Calculated properties

Calculations on an isolated system of one neutral yttrium atom and one neutral antimony atom (lowest-energy state found, classical scattering from the repulsive branch, Y incident on Sb at rest, as a function of laboratory energy) with scalar-relativistic r2SCAN (remark: not checked against measurements) yield a nuclear stopping cross section (at 173 eV) of 467 eV Å², a nuclear stopping cross section (at 519 eV) of 861 eV Å², a nuclear stopping cross section (at 1730 eV) of 1580 eV Å² and a nuclear stopping cross section (at 5191 eV) of 2510 eV Å².